Computed values

Task: estimate the r2SCAN+rVV10 result for the (111) surface of B2 ScPt (space group Pm-3m).
Answer: γ_surf 1.72 J m-2

Q: What does r2SCAN give for a (131)-oriented Ti2Ge3Si surface (space group C222_1, orthorhombic)?
A: The γ_surf is 1.44 J m-2.

Q: What does r2SCAN give for a (10-11)-oriented Ba8La15CrO32 surface (space group R-3m, rhombohedral)?
A: The γ_surf is 0.77 J m-2.

Q: What does r2SCAN give for a (0001)-oriented GaAl7O12 surface (space group R-3, rhombohedral)?
A: The γ_surf is 1.70 J m-2.

Q: What does r2SCAN+rVV10 give for a (0001)-oriented Zr5Sn3 surface (space group P6_3/mcm, hexagonal)?
A: The γ_surf is 1.79 J m-2.

Task: estimate the r2SCAN+rVV10 result for the (101) surface of Sr2SiS4 (space group P21).
Answer: γ_surf 0.55 J m-2

Task: estimate the r2SCAN result for the (111) surface of Nb6PtCu (space group Pm-3).
Answer: γ_surf 2.34 J m-2

Q: What does r2SCAN+rVV10 give for a (021)-oriented Ba2YInSe5 surface (space group Cmc2_1, orthorhombic) (remark: perhaps lowered by a distortion)?
A: The γ_surf is 0.65 J m-2.

Task: estimate the r2SCAN result for a (100)-oriented In2Ga4O9 surface (space group C2/m, monoclinic).
Answer: γ_surf 0.57 J m-2

Task: estimate the r2SCAN+rVV10 result for a (100)-oriented Sb(TeO3)Cl surface (space group Pnma, orthorhombic).
Answer: γ_surf 0.31 J m-2

Task: estimate the r2SCAN result for the (010) surface of Cu13Ge2 (space group P-1).
Answer: γ_surf 1.30 J m-2

Task: estimate the r2SCAN+rVV10 result for a (1-10)-oriented TlSeS2 surface (space group P1, triclinic).
Answer: γ_surf 0.22 J m-2

Task: estimate the r2SCAN result for a (001)-oriented HfTi2N4 surface (space group Cmcm, orthorhombic).
Answer: γ_surf 1.64 J m-2

Q: What does r2SCAN give for a (010)-oriented Sn8Ge15RuO48 surface (space group P1, triclinic)?
A: The γ_surf is 0.82 J m-2.

Q: What does RPBE give for a (20-1)-oriented Pd16B3 surface (space group C2/c, monoclinic)?
A: The γ_surf is 1.24 J m-2.

Task: estimate the r2SCAN result for a (210)-oriented CsCl-type HfRu surface.
Answer: γ_surf 2.77 J m-2

Q: What does r2SCAN give for the (101) surface of Hf5O2N5 (space group C2/m)?
A: The γ_surf is 1.49 J m-2.

Task: estimate the r2SCAN result for a (110)-oriented PbCuAsO4 surface (space group P-1, triclinic).
Answer: γ_surf 0.34 J m-2

Q: What does r2SCAN give for a (0001)-oriented Ca2Al3Si surface (space group R-3m, rhombohedral)?
A: The γ_surf is 0.89 J m-2.

Task: estimate the r2SCAN result for a (211)-oriented Hf8Sn7GeO32 surface (space group Fmmm, orthorhombic).
Answer: γ_surf 1.61 J m-2

Task: estimate the r2SCAN result for a (110)-oriented YRhO3 surface (space group Pnma, orthorhombic).
Answer: γ_surf 2.02 J m-2

Task: estimate the r2SCAN result for a (010)-oriented HfAsTe surface (space group Immm, orthorhombic).
Answer: γ_surf 0.51 J m-2

Q: What does r2SCAN give for a (100)-oriented La2GeS surface (space group I4_1/amd, tetragonal)?
A: The γ_surf is 0.66 J m-2.

Task: estimate the r2SCAN result for a (120)-oriented wurtz-stannite Ag2CdGeS4 surface (remark: perhaps lowered by a distortion).
Answer: γ_surf 0.25 J m-2

Task: estimate the r2SCAN result for a (210)-oriented ZnIn2SnN4 surface (space group Pmn2_1, orthorhombic).
Answer: γ_surf 1.49 J m-2

Task: estimate the r2SCAN result for a (10-1)-oriented Ca3Al2As4 surface (space group C2/c, monoclinic).
Answer: γ_surf 0.57 J m-2

Task: estimate the r2SCAN result for the (110) surface of NbPt2 (space group Immm).
Answer: γ_surf 1.99 J m-2

Q: What does r2SCAN+U give for a (101)-oriented Cu2NiTeO6 surface (space group I2_12_12_1, orthorhombic)?
A: The γ_surf is 1.12 J m-2.

Q: What does r2SCAN give for a (010)-oriented Hf3AlN surface (space group Cmcm, orthorhombic)?
A: The γ_surf is 2.24 J m-2.

Q: What does r2SCAN+rVV10 give for a (101)-oriented AgHg2AlS4 surface (space group I-42m, tetragonal)?
A: The γ_surf is 0.43 J m-2.

Q: What does PBEsol give for a (101)-oriented YPd2Si2 surface (space group I4/mmm, tetragonal)?
A: The γ_surf is 1.75 J m-2.

Task: estimate the r2SCAN result for a (110)-oriented ThHf2N4 surface (space group Cmcm, orthorhombic).
Answer: γ_surf 1.60 J m-2